{"formula": "orthorhombic zinc monoarsenide", "xc": "r²SCAN", "electron mass (along a) [m_e]": 0.20, "electron mass (along c) [m_e]": 0.21, "electron mass (along b) [m_e]": 0.21}
{"formula": "Y2GeSi", "sg": "Amm2", "xc": "r²SCAN", "absorption of a small sphere in water (400 to 700 nm) [μm²/μm³]": 12, "absorption of a small sphere in water (700 to 1350 nm) [μm²/μm³]": 7.5}